Simulation summary

formula & method & remark & transition-state energy for penetration relative to the free atom [eV] & transition-state energy of through-layer migration, adatom on the pristine layer as reference [eV] \\
\hline
Cr adatom on free-standing single-layer 1H-MoS2 under 2% biaxial tensile strain, with one S vacancy in the top face and one in the bottom face as close as possible & HSE06+rVV10 on r2SCAN+rVV10 geometries & the same calculation in r2SCAN+rVV10 missed its lab check; the top is a crossing of two electronic states & -0.25 & 1.25 \\